{"formula": "MgO", "sg": "Fm-3m", "case": "Na substituting for Mg, 1 in 16", "xc": "MACE-MPA-0+D3(BJ) (machine-learned potential)", "substitutional energy [eV]": 3.92}
{"formula": "ordered InP0.25As0.75", "sg": "Pm", "case": "Si substitutional on P, substituted fraction x = 1/4", "xc": "MS-B86bl", "remark": "doubtful: it includes the strain energy of another functional's geometry", "substitutional energy [eV]": 1.58}